Computed values

revPBE run on ordered Si0.5Ge0.5 (space group No. 194) (remark: doubtful: it includes the strain energy of another functional's geometry) finished: E − E(Imm2) = 351.8 meV atom⁻¹
GFN1-xTB (tight binding) run on wurtzite carborundum finished: E − E(Imm2) = -434.5 meV atom⁻¹